First-principles data

Q: What does HISS give for P_In near the Al2O3/In-terminated InP(001) interface (8.6 Å into the InP from interface 2, the lower cation-terminated (001) face of InP against Al2O3, at a site bonded to 4 P) (remark: one site in one model; the same calculation in HSE06 missed its lab check)?
A: The (+1/0) charge transition level above the VBM of InP is 1.23 eV.

Task: estimate the DFT-r2SCAN result for an O-vacancy defect close to the HfO2-on-InP(001) interface (InP termination: In) (3.3 Å into the amorphous HfO2 from interface 1, the upper cation-terminated (001) face of InP against HfO2, at a site bonded to 4 Hf) (remark: one site in one model; one charge is only metastable; the same calculation in HSE06 missed its lab check).
Answer: (+1/0) charge transition level above the VBM of InP 1.71 eV